| Formula | Symmetry | Theory | Result |
|---|---|---|---|
| Li<sub>2</sub>PbCl<sub>4</sub> | I-42d | r2SCAN shifted to the HSE06 gap with spin–orbit coupling | n<sub>∞</sub> 1.90; ion-clamped dielectric constant 3.60; index of refraction at 589 nm 1.96; optical anisotropy Δn in the long-wavelength limit 0.056; birefringence Δn at 589 nm 0.066; Abbe value 21 |
| CsAuSe<sub>2</sub> | Cmcm | r2SCAN+rVV10 shifted to the HSE06 gap | n<sub>∞</sub> 2.29; ion-clamped dielectric constant 5.25; index of refraction at 589 nm 2.65; optical anisotropy Δn in the long-wavelength limit 0.928; birefringence Δn at 589 nm 1.509; direct absorption onset at α = 1 μm⁻¹ 2.28 eV |